Computed values

HSE06 run on Si2N2O on Si(001), Si dangling bond (backed by three Si, a centre of the Pb family) with N in place of the Si near the interface, 0.9 Å into the Si from interface 1 (remark: one site in one model; one charge is only metastable; a nearby site is lower; a lower state of another sort isn't counted; this method missed its lab check) finished: transition level above valence band of Si (+1/0) = -0.35 eV